DFT results

| formula | case | functional | E⊥(H) at t = 2.25 fs [eV] | E⊥(H) at t = 5.37 fs [eV] | E⊥(H) at t = 10.31 fs [eV] | E⊥(H) at t = 16.32 fs [eV] |
|---|---|---|---|---|---|---|
| initially bare Ge(100), with buckled dimers (p(2×2)), then modified (added HF: 4.7 per nm²) | recoil ejection of H from the surface, kick along the outward normal to the H atom, which has 1 H-Ge bond to the surface and lies 0.16 Å below the highest atom, 1.28 nm² cell at 0 K, one trajectory after a recoil of 3.387 eV | r2SCAN molecular dynamics | 2.24 | 0.92 | 0.38 | 0.20 |